First-principles data

Calculations on the (31-1) facet of monoclinic Nd2TiVO6 (C2/m) with r²SCAN yield a surface energy of 1.32 J/m2. Calculations on the (101) surface of CsCuGeS4 (P42/mnm) with r²SCAN (remark: perhaps lowered by a distortion) yield a surface energy of 0.25 J/m2. Calculations on the (100) facet of orthorhombic Cu3MnGa2Se6 (Fdd2) with r²SCAN yield a surface energy of 0.45 J/m2. Calculations on the (101) facet of orthorhombic K2Na2VMo3O12 (Fmmm) with r²SCAN (remark: perhaps lowered by a distortion) yield a surface energy of 0.65 J/m2. Calculations on the (100) facet of cubic MgNb2N4 (Fd-3m) with r²SCAN (remark: may be polar) yield a surface energy of 1.57 J/m2. Calculations on the (100) surface of CoNi3Si8 (Pm-3m) (no spin) with r²SCAN yield a surface energy of 1.95 J/m2. Calculations on the (100) surface of Th3As4 (I-43d) with r2SCAN+rVV10 yield a surface energy of 1.43 J/m2. Calculations on the (100) facet of B19 WIr with r²SCAN yield a surface energy of 2.84 J/m2. With r2SCAN+rVV10, we obtain for the (01-1) facet of triclinic Tl2Re3Cl18 (P1) (remark: may be polar) a surface energy of 0.14 J/m2. With r2SCAN+U, we obtain for the (100) surface of CsFeO2 (Pnma) a surface energy of 0.81 J/m2. Calculations on the (100) facet of cubic HfMn7Co16Si8 (Fm-3m) with r²SCAN yield a surface energy of 2.57 J/m2. Calculations on the (11-21) facet of trigonal Zn5MnO5(OH)6F (P3m1) (non-spin-polarized) with r²SCAN yield a surface energy of 0.41 J/m2. With r²SCAN, we obtain for the (10-14) facet of rhombohedral Ta3O (R-3c) a surface energy of 2.23 J/m2. Calculations on the (211) surface of Lu3Sc5Ni8 (Pm-3m) (no spin) with r²SCAN yield a surface energy of 1.55 J/m2. Calculations on the (110) facet of cubic Ti2NbV (Fm-3m) with r²SCAN yield a surface energy of 1.94 J/m2. Calculations on the (130) surface of GaSe (I-4) with r2SCAN+rVV10 yield a surface energy of 0.56 J/m2.